{"compound": "Mo (110), bare", "system": "reaction SiH2(NEt2)2 → SiH(NEt2)2* + H* (SiH2(NEt2)2 = bis(diethylamino)silane) at a full inhibitor layer of aniline (bound by aniline → C6H6N* + ½ H2; 2.6 per nm²), less one molecule per cell,, 1.54 nm² supercell", "method": "r2SCAN+rVV10", "interatomic distance between the reacting silicon and hydrogen atoms at the transition state [Å]": 2.15, "interatomic distance between the reacting hydrogen and molybdenum atoms at the transition state [Å]": 3.09}
{"compound": "W (110), bare", "system": "reaction SiH3(NiPr2) → SiH2(NiPr2)* + H* (SiH3(NiPr2) = (diisopropylamino)silane) at a full inhibitor layer of (dimethylamino)trimethylsilane (bound by SiMe3(NMe2) → SiC5H14N* + ½ H2; 2.0 per nm²), 1.48 nm² supercell", "method": "r2SCAN+rVV10", "remark": "an unconfirmed saddle; the inhibitors move aside, over an unknown barrier", "interatomic distance between the reacting silicon and hydrogen atoms at the transition state [Å]": 2.15, "interatomic distance between the reacting silicon and tungsten atoms at the transition state [Å]": 2.42, "interatomic distance between the reacting hydrogen and tungsten atoms at the transition state [Å]": 2.23}
{"compound": "amorphous SiO2 surface bearing 4.1 OH groups per nm²", "system": "reaction O-[C3H9Si]* + MoCp2H2 → O-MoH(C5H5)2* + [C3H9Si]H (MoCp2H2 = bis(cyclopentadienyl)dihydridomolybdenum) at a full inhibitor layer of (dimethylamino)trimethylsilane (bound by SiMe3(NMe2) + H* → SiC3H9* + C2H7N; 2.8 per nm²), 1.45 nm² supercell", "method": "r2SCAN+rVV10", "remark": "a spectator ligand has slipped on or left its metal; one patch of a glass that a learned potential made; the slab has a lower form", "interatomic distance between the reacting silicon and hydrogen atoms at the transition state [Å]": 1.66, "interatomic distance between the reacting molybdenum and oxygen atoms at the transition state [Å]": 2.23, "interatomic distance between the reacting silicon and oxygen atoms at the transition state [Å]": 2.03, "interatomic distance between the reacting molybdenum and hydrogen atoms at the transition state [Å]": 1.81}